{"formula": "VZnAl2", "sg": "P4/mmm", "case": "(111) surface", "xc": "the study of adsorption in BEEF-vdW (on RPBE's structures)", "BEEF-vdW ensemble uncertainty in the H adsorption energy [eV]": 0.06, "BEEF-vdW ensemble standard deviation of the OH adsorption energy [eV]": 0.30, "BEEF-vdW ensemble uncertainty in the adsorption energy difference between H and OH [eV]": 0.26}
{"formula": "Y5AuTe4 (yttrium gold telluride)", "sg": "I4/m", "xc": "r²SCAN+rVV10", "ρ_calc [g/cm³]": 6.70, "energy above the lowest-energy combination of other phases [meV atom⁻¹]": 21, "cohesive energy of the solid [eV/atom]": 5.01, "DOS at EF [per eV per atom]": 0.28}
{"formula": "Rb2Pb2Te3 (rubidium lead telluride)", "sg": "I213", "xc": "r²SCAN+rVV10", "ρ_calc [g/cm³]": 5.94, "energy above the lowest-energy combination of other phases [meV atom⁻¹]": 26, "cohesive energy of the solid [eV/atom]": 2.96}
{"formula": "intermetallic YCu4Zn2", "sg": "I4/mmm", "xc": "DFT (PBEsol)", "V/N [Å³/atom]": 14.2}
{"formula": "Sr2CdAs2 (strontium cadmium arsenide)", "sg": "Cmc21", "case": "(010) facet", "xc": "r²SCAN+rVV10", "surface formation energy [J/m2]": 0.89}
{"formula": "α-strontium metatantalate(201) slab", "xc": "DFT (r2SCAN)", "electron affinity at the semilocal level [eV]": 2.68, "ionisation energy I at the semilocal level [eV]": 6.47}
{"formula": "MgZn2-type Mg2Ba(10-12) slab", "xc": "DFT (r2SCAN)", "surface formation energy [J/m2]": 0.57}
{"formula": "Hg3Cd8MoTe12", "sg": "P1", "xc": "r²SCAN+rVV10", "remark": "the magnetic order is undecided", "highest magnetic moment on any atom [μ_B]": 2.67, "spontaneous magnetization [T]": 0.00, "energetic preference for ferromagnetism over the lowest-lying alternative ordering [meV per magnetic atom]": -1}
{"formula": "Cu7Si (copper silicide)", "sg": "Fm-3m", "xc": "r²SCAN+rVV10", "V/N [Å³/atom]": 11.4}
{"formula": "Ti4InN (titanium indium nitride)", "sg": "Cmcm", "xc": "DFT (r2SCAN)", "ρ_calc [g/cm³]": 5.81, "energy above the lowest-energy combination of other phases [meV atom⁻¹]": 66, "cohesive energy of the solid [eV/atom]": 5.12, "DOS at EF [per eV per atom]": 0.60}
{"formula": "SrMg2Sb2", "sg": "P-3m1", "case": "(20-21) surface", "xc": "r²SCAN+rVV10", "surface formation energy [J/m2]": 0.70}
{"formula": "CdAl4As4Se", "sg": "I-4", "xc": "HSE06+D3", "calculated minimum direct band gap [eV]": 2.54, "bandgap calculated with spin–orbit coupling (SOC) [eV]": 2.23, "ρ_calc [g/cm³]": 4.32, "energy above the lowest-energy combination of other phases [meV atom⁻¹]": 58}
{"formula": "UIr3", "sg": "Pm-3m", "xc": "DFT (r2SCAN)", "lowest antisite pair formation energy [eV]": 4.61}
{"formula": "Au5GeO4", "sg": "P21/c", "xc": "hybrid DFT (HSE06)", "E_f [eV/atom]": -0.24}
{"formula": "La3BiO6 (lanthanum bismuth oxide)", "sg": "Ibca", "case": "(101) facet", "xc": "DFT (r2SCAN)", "surface formation energy [J/m2]": 0.74}
{"formula": "Sr2Cd6Sn3", "sg": "P-62m", "xc": "r²SCAN+rVV10", "net spin moment [μB/atom]": 0.00}
{"formula": "SnAl4Sb2Te", "sg": "I-42m", "xc": "r²SCAN+rVV10", "elastic shear modulus [GPa]": 29, "Young's modulus [GPa]": 74}
{"formula": "La2NiCoO6 (lanthanum nickel cobalt oxide)", "sg": "R-3", "xc": "hybrid DFT (HSE06)", "V/N [Å³/atom]": 11.3}
{"formula": "Ca2TiIrO6 (calcium titanium iridium oxide)", "sg": "P21/c", "xc": "DFT (r2SCAN)", "net spin moment [μB/atom]": 0.10}
{"formula": "LaSb3O9", "sg": "Cmcm", "xc": "r²SCAN+rVV10", "E_f [eV/atom]": -2.08}
{"formula": "intermetallic Sm2CoGa8", "sg": "P4/mmm", "xc": "DFT (r2SCAN)", "remark": "4f levels left out", "calculated energy band gap [eV]": 0.00}
{"formula": "Sr5Al2F16", "sg": "Ccce", "xc": "r²SCAN+rVV10", "equilibrium crystal shape (ECS) elongation": 1.01, "flatness of the Wulff construction": 1.13, "average surface energy of the equilibrium crystal shape [J/m2]": 0.76, "formation energy ΔEf for a 5 nm crystallite [eV/atom]": -4.085, "sphericity of the equilibrium crystal shape": 0.936}
{"formula": "alpha-ZnP2", "sg": "P43212", "case": "interstitial Pd", "xc": "the study of a defect in DD-RSH-CAM (with r²SCAN's lattice and size correction)", "depth of the defect donor level below the conduction band edge (DD-RSH-CAM functional) [eV]": 1.56, "deepest defect level from the nearest band edge (DD-RSH-CAM) [eV]": 0.61}
{"formula": "DyPd5Ge (dysprosium palladium germanide)", "sg": "P4/mmm", "xc": "RPBE", "energy of sulfur adsorption with the revised Perdew–Burke–Ernzerhof (RPBE) functional [eV]": -1.391}
{"formula": "HfTaGe", "sg": "I4/mmm", "xc": "DFT (r2SCAN)", "net spin moment [μB/atom]": 0.00}
{"formula": "Na2Pb3S4 (sodium lead sulfide)", "sg": "C2/m", "xc": "HSE06 with spin-orbit coupling", "calculated energy band gap [eV]": 1.78}
{"formula": "Hf5Sn2N3 (hafnium tin nitride)", "sg": "R-3m", "xc": "DFT (r2SCAN)", "elastic shear modulus [GPa]": 101, "Young's modulus [GPa]": 255}
{"formula": "Ba15SrCu16O24 (barium strontium copper oxide)", "sg": "Cm", "xc": "r²SCANh", "E_f [eV/atom]": -1.86}
{"formula": "alacranite (As8S9)", "case": "As_S", "xc": "the study of a defect (r²SCAN+rVV10, against HSE06's band edges)", "defect formation energy (DFE) with EF at the center of the band gap, under defect-favoring growth conditions [eV]": 1.17}
{"formula": "NiSi", "sg": "Pmmn", "case": "dilute Sb solute", "xc": "DFT (r2SCAN)", "solution energy of Sb [eV]": 2.21, "antimony solution energy E_sol at saturation [eV]": 2.21, "Sb solute misfit volume ΔV [Å3]": 11.1, "ΔH_sol(saturation) − ΔH_sol(elemental reference) [eV]": 0.00}
{"formula": "MgGa35N36", "sg": "P3m1", "case": "no spin", "xc": "DFT (r2SCAN)", "V/N [Å³/atom]": 11.4}
{"formula": "Tl24Zn7SnCl40 (thallium zinc tin chloride)", "sg": "I-4m2", "case": "(101) facet", "xc": "DFT (r2SCAN)", "surface formation energy [J/m2]": 0.17}